Simulation summary

* Bi1 O6 Sb2 Y6 [Fmmm, orthorhombic]: r²SCAN mean separation ⟨d⟩ between antimony and its 20 closest neighbors 3.723 Å